DFT results

Within PBEsol on HSE06 geometries, the Zn_{Si}-B_{Si} associate in Si-I (charge 0, spin 1/2, about Cs symmetry, nucleus: Si with 3 Si at 2.33 to 2.36 Å and 1 Zn at 2.34 Å, 4.02 Å from the atom with the most spin) (remark: the ground state is unsure; probably depends on the cell's size) is found to have an atomic spin population (Voronoi partitioning) of 0.008 electrons.
Au on Hf's site in monoclinic HfO2 in P21/c (charge -2, spin 1/2, about C1 symmetry, nucleus: Au with 4 O at 2.06 to 2.23 Å, part of the defect and with the most spin) was studied in r²SCAN on HSE06 geometries, where its atomic spin population (Voronoi partitioning) equals 0.522 electrons.
Within r²SCAN on HSE06 geometries, the Cu_{Si} defect in 4H-CSi (4H polytype, charge -1, spin 1, on the hexagonal site of Si, about C3v symmetry, nucleus: Si with 4 C at 1.84 to 1.90 Å, 3.14 Å from the atom with the most spin, mean of 3 alike) (remark: not fully relaxed) is found to have an atomic spin population (Voronoi partitioning) of 0.001 electrons.
Ga on Si's site in alpha-quartz SiO2 in P3221 (charge 0, spin 1/2, about C1 symmetry, nucleus: Si with 4 O at 1.60 to 1.62 Å, 4.06 Å from the atom with the most spin) was studied in DD-PBE0 on HSE06 geometries (remark: HSE06, which gave the structure, may spread the hole too far), where its atomic spin population (Voronoi partitioning) equals 0.000 electrons.
Within HSE, the V_{N}-B_{Si} associate in sinoite (N2OSi2) (charge -1, spin 1/2, about C1 symmetry, nucleus: Si with 1 O at 1.68 Å, 2 N at 1.81 to 1.83 Å and 1 Si at 2.48 Å, 2.92 Å from the atom with the most spin) (remark: this charge is never the stable one) is found to have an atomic spin population (Voronoi partitioning) of 0.237 electrons, a local s-channel spin population (PAW-sphere projection) of 0.017 electrons, a p-projected spin magnetization within the atom's PAW sphere of 0.049 electrons and a d-orbital spin population in the atom's PAW sphere of 0.026 electrons.
Within DD-PBE0 on HSE06 geometries, the Ti_{Si} defect in beta-N4Si3 in No. 176 (charge -2, spin 1, about Cs symmetry, nucleus: Si with 4 N at 1.64 to 1.77 Å, 2.97 Å from the atom with the most spin, mean of 2 alike) is found to have an atomic spin population (Voronoi partitioning) of 0.046 electrons.